DFT results

| crystal | system | theory | remark | result |
|---|---|---|---|---|
| elementary step CH3CH2I* → CH2CH2I* + H* over Mo(110) in the presence of 1.7 adsorbed PhEt molecules per nm² | 1.75 nm² cell, PhEt: ethylbenzene | harmonic transition-state theory on rev-vdW-DF2 | this method missed its lab check on clean surfaces' barriers; the layer rearranges into a higher form than its reference, and a lower one may exist; the search may have missed a lower arrangement of the layer; any barrier to entering the layer is left out; the saddle is mainly another motion than the bond's breaking; may be too fast, as any rise to the separated fragments isn't counted; a reactant or product has no intact minimum; further bonds break past the saddle | log10 of the reactive sticking coefficient at 300 °C, neglecting site blocking by the layer 0.0 |
| reaction Ni(iPr-amd)2* → Ni(iPr-amd)* + iPr-amd* on Al/Ni-terminated NiAl(110) precovered with 1.8 CH3CH(CH2)CH3 per nm² | 1.64 nm² cell, iPr-amd: N,N'-diisopropylacetamidinate | harmonic transition-state theory on r2SCAN+rVV10//rev-vdW-DF2 | the same calculation in rev-vdW-DF2 missed its lab check on clean surfaces' barriers; the barrier may be far too high, as the path may not begin at the reactant's lowest pose; the surface itself rearranges; the layer rearranges into a higher form than its reference, and a lower one may exist; any barrier to entering the layer is left out; may be too fast, as any rise to the separated fragments isn't counted | log10 of the reactive sticking coefficient at 300 °C, neglecting site blocking by the layer -8.8 |
| elementary step RuCl2(CO)3* → RuCl2(CO)2* + CO* on Ru(0001) at an Cl precoverage of 3.9 nm⁻² | 1.02 nm² surface supercell | harmonic transition-state theory on RPBE//rev-vdW-DF2 | the saddle has no imaginary mode on a rigid slab; the layer rearranges into a higher form than its reference, and a lower one may exist; any barrier to entering the layer is left out; may be too fast, as any rise to the separated fragments isn't counted | log10 of the reactive sticking coefficient at 300 °C, neglecting site blocking by the layer 0.0 |
| the reaction CO2* → CO* + O* on Ni/Si-terminated NiSi(111) precovered with 8.6 CO per nm² | 1.16 nm² cell | harmonic transition-state theory on optB88-vdW//rev-vdW-DF2 | the same calculation in rev-vdW-DF2 missed its lab check on clean surfaces' barriers; any barrier to entering the layer is left out | log10 of the reactive sticking coefficient at 300 °C, neglecting site blocking by the layer -3.0 |
| the reaction Rh(acac)(cod)* → Rh(CH3C(O)CHC(CH2)O)(cod)* + H* on Rh(111) precovered with 7.6 O per nm² | 1.57 nm² cell, acac: acetylacetonate, cod: 1,5-cyclooctadiene | harmonic transition-state theory on r2SCAN+rVV10//rev-vdW-DF2 | the same calculation in rev-vdW-DF2 missed its lab check on clean surfaces' barriers; the layer has a lower arrangement that the search missed; the layer rearranges into a higher form than its reference, and a lower one may exist; the search may have missed a lower arrangement of the layer; any barrier to entering the layer is left out; the slab's lower magnetic state isn't used; may be too fast, as any rise to the separated fragments isn't counted | log10 of the reactive sticking coefficient at 300 °C, neglecting site blocking by the layer 0.0 |
| the reaction CoH(PF3)4* → CoH(PF3)3* + PF3* on Co/Si-terminated CoSi(100) precovered with 20.5 Co per nm² | 1.56 nm² cell | harmonic transition-state theory on r2SCAN+rVV10//rev-vdW-DF2 | the same calculation in rev-vdW-DF2 missed its lab check on clean surfaces' barriers; the energy of spin polarization is rev-vdW-DF2's; the path may rise further; only an estimate, as no saddle converged; the slab's lower magnetic state isn't used; may be too fast, as any rise to the separated fragments isn't counted; further bonds break past the saddle | log10 of the fraction of gas-phase collisions with the surface that lead to reaction at 300 °C 0.0 |
| cleavage of Si3H8* into SiH3SiH2SiH2* + H* on a tetragonal MoSi2(112) slab terminated by Si and pre-covered by 4.0 PF3 per nm² | 1.24 nm² surface supercell | harmonic transition-state theory on rev-vdW-DF2 | this method missed its lab check on clean surfaces' barriers; the layer has a lower arrangement that the search missed; the surface itself rearranges; counts from the reactant's rearranged layer; the top may be too high, as its layer is in a higher form than the reactant's; the search may have missed a lower arrangement of the layer | log10 of the reactive sticking coefficient at 300 °C, neglecting site blocking by the layer -4.0 |
| elementary step MoI4* → MoI3* + I* on Mo3Si(110) (Si termination) with N(CH3)2 pre-adsorbed at 3.7 per nm² | 1.35 nm² surface supercell | harmonic transition-state theory on optB88-vdW//rev-vdW-DF2 | the same calculation in rev-vdW-DF2 missed its lab check on clean surfaces' barriers; the barrier may be too high, as the path starts above the reactants' lowest state; the layer rearranges into a higher form than its reference, and a lower one may exist; the search may have missed a lower arrangement of the layer; any barrier to entering the layer is left out; may be too fast, as any rise to the separated fragments isn't counted | log10 of the reactive sticking coefficient at 300 °C, neglecting site blocking by the layer -2.2 |
| reaction chd* → cyclo[CH2CHCHCHCHCH]* + H* on Ir(111) precovered with 1.9 hfac per nm² | 1.61 nm² cell, chd: 1,3-cyclohexadiene, hfac: hexafluoroacetylacetonate | harmonic transition-state theory on r2SCAN+rVV10//rev-vdW-DF2 | the same calculation in rev-vdW-DF2 missed its lab check on clean surfaces' barriers; any barrier to entering the layer is left out; may be too fast, as any rise to the separated fragments isn't counted | log10 of the reactive sticking coefficient at 300 °C, neglecting site blocking by the layer 0.0 |
| the reaction SiH2Cl2* → SiHCl2* + H* on Si-terminated CoSi2(111) precovered with 2.7 Me-amd per nm² | 1.49 nm² cell, Me-amd: N,N'-dimethylacetamidinate | harmonic transition-state theory on optB88-vdW//rev-vdW-DF2 | the same calculation in rev-vdW-DF2 missed its lab check on clean surfaces' barriers; the layer has a lower arrangement that the search missed; any barrier to entering the layer is left out | log10 of the reactive sticking coefficient at 300 °C, neglecting site blocking by the layer 0.0 |
| reaction H2* → 2 H* on Si-terminated PtSi(011) (axes b < a < c) precovered with 12.7 Pt per nm² | 1.58 nm² surface supercell | harmonic transition-state theory on RPBE//rev-vdW-DF2 | the layer has a lower arrangement that the search missed; the surface itself rearranges; counts from the reactant's rearranged layer; the layer is metastable | log10 of the fraction of gas-phase collisions with the surface that lead to reaction at 300 °C -2.7 |